Computed values

orthorhombic In3Ga8Al3 (space group Immm) by r2SCAN meta-GGA => atomic volume 20 Å3/atom
monoclinic LaMnInS3 (space group P2_1/m) by r2SCAN+rVV10 => atomic volume 25 Å3/atom
rhombohedral RbTlAl2Cl8 (space group R-3) by r2SCAN+rVV10 => atomic volume 29 Å3/atom
monoclinic Na2PuSe3 (space group C2/m) by r2SCAN+rVV10 => atomic volume 26 Å3/atom